r2SCAN+U run on Li2NiO2 (space group Immm) finished: bulk modulus B_0 = 109 GPa
r2SCAN+rVV10 run on ScHf3Si4 (space group Pmm2, #25) finished: bulk modulus B_0 = 149 GPa
r2SCAN+rVV10 run on anti-K2NiF4-type Ca4Sb2O finished: bulk modulus B_0 = 55 GPa
DFT-r2SCAN run on MgRh3 (space group Imm2, #44) finished: bulk modulus B_0 = 203 GPa
r2SCAN+rVV10 run on Ca3Lu4O9 (space group R3, #146) finished: bulk modulus B_0 = 137 GPa
r2SCAN+rVV10 run on Ag2MoBr6 (space group R-3, #148) finished: bulk modulus B_0 = 23 GPa
DFT-r2SCAN run on cubic zirconium diphosphate (space group Pa-3, #205) finished: bulk modulus B_0 = 137 GPa [measured: bulk modulus 39 GPa]
r2SCAN+U run on double perovskite barium manganese tungstate finished: bulk modulus B_0 = 135 GPa